{"compound": "trigonal Sr2SiN2F2", "space_group": "P-3m1, No. 164", "method": "r²SCAN", "total (electronic + ionic) dielectric constant": 6.9}
{"compound": "tetragonal FrNa2AsS4", "space_group": "I-42m, No. 121", "method": "r²SCAN", "total (electronic + ionic) dielectric constant": 6.8}
{"compound": "rhombohedral RbLi2YCl6", "space_group": "R-3, No. 148", "system": "at 2 GPa", "method": "r²SCAN", "total (electronic + ionic) dielectric constant": 6.6}
{"compound": "LaScV2O8", "space_group": "I-4m2", "method": "GGA-PBEsol", "total (electronic + ionic) dielectric constant": 23.0}
{"compound": "monoclinic YInGaAlN4", "space_group": "Pm, No. 6", "method": "GGA-PBEsol", "total (electronic + ionic) dielectric constant": 12.2}
{"compound": "hexagonal YAlCO", "space_group": "P6_3mc, No. 186", "method": "GGA-PBEsol", "total (electronic + ionic) dielectric constant": 18.6}
{"compound": "monoclinic RbLiCdO2", "space_group": "C2/m, No. 12", "system": "+2% biaxial strain in the (001) plane", "method": "r²SCAN", "total (electronic + ionic) dielectric constant": 9.1}
{"compound": "KTlSn2Br6", "space_group": "R3", "method": "GGA-PBEsol", "total (electronic + ionic) dielectric constant": 41.3}
{"compound": "tetragonal MgCd2HgTe4", "space_group": "I-42m, No. 121", "method": "GGA-PBEsol", "remark": "doubtful", "total (electronic + ionic) dielectric constant": 12.7}
{"compound": "monoclinic MgLa2TiO6", "space_group": "C2/m, No. 12", "system": "-1.2% uniaxial strain along [001]", "method": "r²SCAN", "total (electronic + ionic) dielectric constant": 34.7, "measured": "unstrained MgLa2TiO6 (complex perovskite, P21/c): static permittivity 27.6 (at microwave frequency)"}
{"compound": "Na2ThAs2", "space_group": "P-3m1", "system": "on the lattice of Na2ThP2", "method": "r²SCAN", "total (electronic + ionic) dielectric constant": 18.2}
{"compound": "two-layer pseudowollastonite (CaSiO3)", "space_group": "C2/c, No. 15", "system": "+2.4% uniaxial strain along [001]", "method": "r²SCAN", "total (electronic + ionic) dielectric constant": 9.4, "measured": "unstrained CaSiO3 (α, C2/c): static permittivity 6.82 (ceramic, at microwave frequency)"}
{"compound": "cubic Na3AgCl3Br", "space_group": "Pm-3m, No. 221", "method": "r2SCAN+D3(BJ)-ATM", "total (electronic + ionic) dielectric constant": 7.4}
{"compound": "monoclinic BePb3S4", "space_group": "C2/m, No. 12", "method": "r²SCAN", "total (electronic + ionic) dielectric constant": 33.5}
{"compound": "orthorhombic InAl3PAs3", "space_group": "Pmm2, No. 25", "system": "at 8 GPa", "method": "GGA-PBEsol", "remark": "doubtful", "total (electronic + ionic) dielectric constant": 11.6}
{"compound": "cubic Li2BeSi", "space_group": "F-43m, No. 216", "method": "GGA-PBEsol", "remark": "doubtful", "total (electronic + ionic) dielectric constant": 23.1}
{"compound": "NaLiZnSnSe4", "space_group": "Pc", "system": "on the lattice of NaLiZnGeSe4", "method": "GGA-PBEsol", "total (electronic + ionic) dielectric constant": 8.4}
{"compound": "YScIn2N4", "space_group": "C2/m", "method": "r2SCAN+D3(BJ)-ATM", "total (electronic + ionic) dielectric constant": 44.3}
{"compound": "rhombohedral KAg2YCl6", "space_group": "R-3, No. 148", "method": "r²SCAN", "total (electronic + ionic) dielectric constant": 6.6}
{"compound": "Sc3In3Ga2N8", "space_group": "P2/m", "method": "r²SCAN", "total (electronic + ionic) dielectric constant": 74.3}
{"compound": "monoclinic Ba3SrZn4O8", "space_group": "Pm, No. 6", "method": "GGA-PBEsol", "total (electronic + ionic) dielectric constant": 18.6}
{"compound": "InAl3As4", "space_group": "Pmm2", "system": "on the lattice of InAl3P4", "method": "r²SCAN", "total (electronic + ionic) dielectric constant": 10.3}
{"compound": "monoclinic KAlTe2", "space_group": "C2/c, No. 15", "method": "GGA-PBEsol", "total (electronic + ionic) dielectric constant": 9.0}
{"compound": "cubic BaLu2Se4", "space_group": "Fd-3m, No. 227", "method": "r2SCAN+D3(BJ)-ATM", "total (electronic + ionic) dielectric constant": 12.5}